Calculated properties

crystal	space group	system	theory	formation energy per atom [eV/atom]
Fe5Ga	Cmmm	-	r2SCAN	-0.07
Mo4Fe3Si5	Amm2	no spin	r2SCAN	-0.28
Be5SiC2N2	Pmmn	-	r2SCAN	-0.56
GaSiSb	Pm	-	r2SCAN+rVV10	-0.10
Ge3MoSe6	P3m1	-	r2SCAN+rVV10	-0.30
YAl2Si2	P-3m1	-	r2SCAN	-0.41
TiPdSb	F-43m	-	r2SCAN+rVV10	-0.56
TlYbZnCl7	P-1	-	r2SCAN	-1.63
AgGeSiTe4	P4/nmm	-	r2SCAN+rVV10	0.11
VCoAl2	P4/mmm	-	r2SCAN	-0.39
VRh2Ir	P4/mmm	-	r2SCAN	-0.46
Zn2Fe3N3	P63/mmc	-	r2SCAN	0.07